Calculated properties

SnF2 (Fm-3m)
functional: HSE06@PBE
calculated band gap: 4.35 eV

(100) TiTa2W3 surface (P2/m), slab thickness = 5.6 Å
functional: DFT-PBEsol
workfunction: 3.93 eV